First-principles data

With r²SCAN, we obtain for a free-standing wire, 1.01 nm across and running along [110], of cobalt disilicide (CoSi2) [Fm-3m] (24 atoms per repeat, as Co8Si16) (remark: magnetic here, unlike the bulk, perhaps spuriously; another spin state competes) a density of states at the Fermi level of 0.343 states/(eV atom).

Calculations on randomly located nitrogen interstitial defects (N_i) in ruthenium aluminide (RuAl) [Pm-3m] (11.8 per 100 lattice sites) with r2SCAN on PBEsol geometries yield a density of states at the Fermi level of 0.33 states/(eV atom).

Calculations on randomly located oxygen interstitial defects (O_i) in AlIr [Pm-3m] (2.8 per 100 lattice sites) with r2SCAN on PBEsol geometries yield a density of states at the Fermi level of 0.22 states/(eV atom).

With LDA on PBEsol geometries, we obtain for randomly placed Cl atoms on Rh sites in RhAl [Pm-3m] (6.1 per 100 lattice sites, or 12% of the Rh sites) (remark: many defects may have changed form on relaxing) a density of states at the Fermi level of 0.26 states/(eV atom).